DFT results

Crystal  Symmetry  Method  Remark  Formation energy per atom [eV per atom]
monoclinic PtZnLu$_{2}$O$_{6}$  C2/m  r²SCAN  -  -2.40
ZnPbF6  P-3  r²SCAN  doubtful: it includes the strain energy of another functional's geometry  -2.18